Simulation summary

a-InGaZnO4 obtained at a quenching rate of 270 K ps⁻¹, O atom (bonded to 1 In and 3 Ga; 3.99 Å from the defect) at interstitial H (charge -1; as H on metal; nearest metals Ga at 1.7 Å, In at 2.3 Å, Ga at 2.5 Å, Ga at 2.6 Å and Zn at 3.1 Å) by HSE06 on r2SCAN geometries (remark: such values missed their lab check; a learned potential made the glass; usually not the lowest form at this charge) => ¹⁷O quadrupolar coupling constant C_Q -1.35 MHz